DFT results

Calculations on SbIn (space group Pm-3m) (same cell size and shape as RhIn) with PBE (remark: doubtful) yield a Hill shear modulus of 48.73 GPa and a VRH Poisson's ratio of 0.431. In the lab, unstrained SbIn (F-43m) shows a shear modulus of 23 GPa (isotropic average). In the lab, unstrained SbIn (sphalerite, F-43m) shows a Poisson's ratio of 0.27.
With rVV10, we obtain for Ga2AlB2N5 (space group Imm2) a Hill shear modulus of 142.6 GPa and a Hill-averaged Young's modulus of 352.7 GPa.
Calculations on löllingite-type RuAs2 with r2SCAN yield a Hill shear modulus of 119.5 GPa, a Hill-averaged Young's modulus of 288.4 GPa, a VRH Poisson's ratio of 0.207, a polycrystalline longitudinal sound velocity of 6.266 km s⁻¹ and a v_t (polycrystal) of 3.809 km s⁻¹.
With PET-OMAD-S (machine-learned potential), we obtain for In3AlAsSb3 (space group Pmm2) a Hill shear modulus of 22.96 GPa and a Hill-averaged Young's modulus of 58.95 GPa.
With GFN1-xTB (tight binding), we obtain for B6N5As (space group P-6m2) (remark: doubtful: it relaxed to a cell whose proportions differ from the given one's by over 8%) a Hill shear modulus of 40.87 GPa, a Hill-averaged Young's modulus of 111.0 GPa, a stiffness matrix element C11 of 604.5 GPa, a stiffness matrix element C12 of 429.9 GPa, a stiffness matrix element C13 of 11.17 GPa and a stiffness matrix element C33 of 22.85 GPa.
Calculations on Al2PAs (space group Pmn2_1) with PET-OMat-S+D3(BJ) (machine-learned potential) yield a Hill shear modulus of 42.49 GPa, a Hill-averaged Young's modulus of 108.5 GPa, a VRH Poisson's ratio of 0.276, a hardness (Vickers, empirical estimate) of 6.416 GPa, a polycrystalline longitudinal sound velocity of 6.665 km s⁻¹ and a v_t (polycrystal) of 3.706 km s⁻¹.
Calculations on PtCoOSe (space group R3m) with PET-MAD-S 1.6 (machine-learned potential) yield a Hill shear modulus of 64.73 GPa, a Hill-averaged Young's modulus of 172.7 GPa, a stiffness matrix element C11 of 214.9 GPa, a stiffness matrix element C12 of 121.8 GPa, a stiffness matrix element C13 of 110.7 GPa and a stiffness matrix element C33 of 543.4 GPa.
Calculations on CsCdCl3 (space group R3m) (same cell size and shape as CsGeCl3) with LDA yield a Hill shear modulus of 18.68 GPa, a Hill-averaged Young's modulus of 48.75 GPa, a VRH Poisson's ratio of 0.305, a polycrystalline longitudinal sound velocity of 3.948 km s⁻¹ and a v_t (polycrystal) of 2.092 km s⁻¹.
With MACE-MPA-0 (machine-learned potential), we obtain for Fe2CoNi (space group Cmmm) a Hill shear modulus of 56.34 GPa, a Hill-averaged Young's modulus of 150.5 GPa, a VRH Poisson's ratio of 0.335, a polycrystalline longitudinal sound velocity of 5.231 km s⁻¹, a v_t (polycrystal) of 2.604 km s⁻¹ and an elastic-constant Debye temperature T_D of 385.9 K.
With r2SCAN, we obtain for chalcopyrite ZnGeAs2 a Hill shear modulus of 44.63 GPa, a Hill-averaged Young's modulus of 110.7 GPa, a stiffness matrix element C11 of 112.1 GPa, a stiffness matrix element C12 of 49.95 GPa and a stiffness matrix element C13 of 50.90 GPa.
With PET-OMat-S (machine-learned potential), we obtain for CuSn (space group P6_3/mmc) (same cell size and shape as AuSn) a Hill shear modulus of 16.70 GPa, a Hill-averaged Young's modulus of 43.34 GPa, a stiffness matrix element C11 of 57.84 GPa, a stiffness matrix element C12 of 22.70 GPa, a stiffness matrix element C13 of 24.51 GPa and a stiffness matrix element C33 of 62.19 GPa.
With MACE-MPA-0+D3(BJ) (machine-learned potential), we obtain for ZnAl6SiN8 (space group Pm) a Hill shear modulus of 108.9 GPa, a Hill-averaged Young's modulus of 274.0 GPa, a VRH Poisson's ratio of 0.258, a polycrystalline longitudinal sound velocity of 9.566 km s⁻¹, a v_t (polycrystal) of 5.464 km s⁻¹ and an elastic-constant Debye temperature T_D of 826.7 K.